Simulation summary

r2SCAN+rVV10 run on Cl adatom on free-standing monolayer 2H-WTe2 (remark: a further charge may be stable) finished: stable charge state at midgap Fermi level = -1 e
RPBE//rev-vdW-DF2 run on SiHCl2 adsorbed on Si-terminated PtSi(011) (axes b < a < c) precovered with 4.4 PF3 per nm², 1.58 nm² cell (remark: the same calculation in rev-vdW-DF2 missed its lab check on clean surfaces; the surface itself rearranges; the layer rearranges into a higher form than its reference, and a lower one may exist; an adsorbed state may be short-lived; the layer has a lower arrangement that the search missed; the search may have missed a lower arrangement of the layer) finished: formation energy (gas-phase references: HCl, SiH4, H2) = -0.59 eV, weakening of adsorption relative to the clean surface (positive if weaker) = 1.33 eV
DD-PBE0 on HSE06 geometries run on wurtzite gallium(III) nitride [P63mc, no. 186], lithium-sulfur pair (Li_{Ga}–S_{N}), charge +1, spin 1, about Cs symmetry, nucleus: Ga with 4 N at 1.94 to 1.95 Å, 3.53 Å from the atom with the most spin, mean of 2 alike finished: spin-up minus spin-down electron count in the atom's Voronoi cell = -0.002 electrons
r2SCAN+rVV10 run on bare (10-10) surface of AlN, etch step *AlCl2 + HCl(g) → *AlCl2-Cl + H (on 1 N), where Cl is shared with Al (HCl splitting its H-Cl bond; once the site has reacted with 2 HCl), 0.93 nm² surface cell (remark: the molecule first splits at other atoms; the reference surface relaxed to a lower form; the saddle covers only a later part of the step; the site starts with other ligands than the equation's) finished: transition-state shift in the cell's outward dipole moment, referenced to the surface before the step = 0.02 e Å
harmonic transition-state theory on RPBE//rev-vdW-DF2 run on the reaction Rh(cyclo[CCH2CH2CHCHCH2CH2CH])* → Rh* + cyclo[CCH2CH2CHCHCH2CH2CH]* on Rh(100) finished: log10 kf(200 °C) in s⁻¹ = -1.3, log10 kf(300 °C) in s⁻¹ = 1.3, log10 kf(400 °C) in s⁻¹ = 3.1, common logarithm of the rate constant of the back reaction in s⁻¹ per site, at 300 °C and unit coverages = 4.9
PBEsol ΔSCF on r2SCAN+rVV10 geometries run on (0001)-oriented wurtzite-phase ZnO, surface-hydroxylated to 5.6 bridging OH groups/nm², O atom (bonded to C, and to Zn of the surface; accepting an H bond from O) of intact adsorbed HCOOH, at a coverage of 0.92/nm² (remark: the slab has an unscreened polarization field; the slab's own field lowers the top's lines by roughly 0.2 eV against the substrate's; at best metastable, as a reacted form is lower; a bond of the surface opens) finished: O 1s binding energy (referenced to the vacuum level of the adsorbate-free surface, calibrated to one measured line) = 534.53 eV, O 1s core-level shift with respect to the substrate line = 1.00 eV
r2SCAN+rVV10//rev-vdW-DF2 run on SiH2I2 adsorbed on the Si/Ti termination of Ti5Si3(0001) (remark: the same calculation in rev-vdW-DF2 missed its lab check on binding energies; run without spin, with rev-vdW-DF2's change with spin added; the program warned about an electronic state; an adsorbate has partly split; some starts fell apart, so it may be short-lived) finished: harmonic ΔG_ads at 200 °C, 10 Pa = -1.89 eV, harmonic ΔG_ads at 300 °C, 10 Pa = -1.63 eV, harmonic ΔG_ads at 400 °C, 10 Pa = -1.36 eV
r2SCAN+rVV10 on rev-vdW-DF2 geometries run on bare TiC(100) surface, ordered monolayer of the carboxylic acid C7H6O2 (R-COOH → RCOO* + ½ H2, R = phenyl), 2-molecule cell, 3.06 molecules/nm² (remark: this kind of calculation missed its lab check; such changes were mostly too negative) finished: change in work function after coating (Δφ) = -0.73 eV
HISS run on cubic boron monoarsenide [F-43m, no. 216], boron-site chromium, spin magnetic moments of 2 and 3 μB in charge states +1 and 0, respectively (remark: may be a broken-symmetry spin state; from an extrapolated curve; such barriers missed their lab check, and real ones can be far lower) finished: classical hole-capture energy barrier from the crossing of the configuration-coordinate curves, initial charge 0 = 0.02 eV
ωB97M-V//ωB97X-D3(BJ) run on gas-phase dissociative ionization e⁻ + Ru(NMe2) → Ru + NMe2⁺ (rearranged) + 2 e⁻ (remark: not checked against measurements; an atom's spin-orbit lowering may be too small) finished: thermochemical threshold at 0 K = 8.09 eV
r2SCAN+rVV10 run on a-Si3N4 surface model with 4.3 NH2 sites and 4.3 NH sites per nm², etch step (*N)2(*NH)Si(OH) + H2O(g) → (*N)(*NH)Si(OH)2 + *NH (H2O breaking the Si-N back bond (to *N)), Si site with initial bond lengths Si-O 1.64 Å and Si-N 1.71, 1.79, 1.86 Å, breaking the 1.86 Å bond, 1.16 nm² cell (remark: this method missed its lab check on barriers; a higher saddle may lie on the way; its edge-sharing tetrahedra may be unusually reactive; one patch of a glass that a learned potential made; one site of one small amorphous model; the surface is metastable, as it has a lower form) finished: E_act (adsorbed reactants → TS) = 1.55 eV, ΔETS vs. isolated reactants = 0.78 eV, reverse barrier = 2.72 eV
r2SCAN with half a core hole run on amorphous In-Ga mixed oxide with a molar In-to-Ga ratio of 1:1, O atom (neighbours In at 2.01 Å (which has 6 O), Ga at 2.02 Å (5 O), In at 2.26 Å (7 O), In at 2.29 Å (6 O)), pristine, quenched model 8, 1 eV broadening, energies calibrated against the measured ZnO peak (remark: not checked against measurements; a learned potential made the glass) finished: O K-edge XANES peak height (absolute cross section, peak 1 of 4) = 1.06 Mb, O K-edge absorption cross section at the 2nd of 4 peaks = 0.80 Mb, O K-edge NEXAFS cross section at the 3rd of 4 maxima = 0.79 Mb, O K-edge NEXAFS peak height (absolute cross section, 4th of 4 peaks) = 0.94 Mb